DFT results

IrAsS (space group Pmn2_1, #31) by r2SCAN → Bader partial charge averaged over Ir sites 0.11 e, Bader partial charge averaged over As sites 0.39 e, Bader partial charge averaged over S sites -0.50 e
cubic CdO2 (space group Pa-3) by r2SCAN → Bader partial charge averaged over Cd sites 1.36 e, Bader partial charge averaged over O sites -0.68 e
Ca3Cu2Au4 (space group C2/m, #12) by r2SCAN → bulk modulus K 70 GPa
AgMn2Cl8 (space group P-1, #2) by HSE06 → computed minimum direct band gap 1.47 eV
Rb3OF (space group C2/c, #15) by r2SCAN+rVV10 → number of electrons in occupied 4p states per Rb atom 6.0, occupied Rb 4p band centre relative to the VBM -10.99 eV, number of electrons in occupied 2p states per O atom 5.4, occupied O 2p band centre relative to the VBM -0.23 eV, number of electrons in occupied 2p states per F atom 5.8, occupied F 2p band centre relative to the VBM -4.06 eV
Sr2Ca2Zn (space group I4/mmm, #139) by r2SCAN → ħω_p (intraband, unscreened) 3.57 eV, smallest eigenvalue of the unscreened plasma frequency tensor 3.45 eV, energy of the lowest plasmon mode 8.76 eV, −ε1/ε2 at 633 nm 1.9, αs (opaque sample) 30 %, light transmittance τv of a 10 nm layer 64 %
Sc4Mg5Zr (space group P4/mmm) by r2SCAN → width of the energy range where the principal components of Re ε differ in sign 0.00 eV, mean imaginary part of the interband dielectric function from 800 to 2500 nm 25
ThCoGa4 (space group Cmcm, #63) by r2SCAN → N(EF) 0.40 per eV per atom
AuGaBr5 (space group C2/c, #15) by r2SCAN+rVV10 → occupied Br 4p band center relative to the Fermi level -2.65 eV
K2VBr2F4 (space group Fmmm, #69) by r2SCAN+U → Bader partial charge averaged over K sites 0.89 e, Bader partial charge averaged over V sites 2.25 e, Bader partial charge averaged over Br sites -0.61 e, Bader partial charge averaged over F sites -0.70 e
LiCu3TiSe4 (space group P-43m) by r2SCAN → energy spacing of the two uppermost valence bands 0.00 eV
Fe5Pt3 (space group C2/m) by r2SCAN → magnetic polarization J 1.77 T, spin polarization at the Fermi level -69 %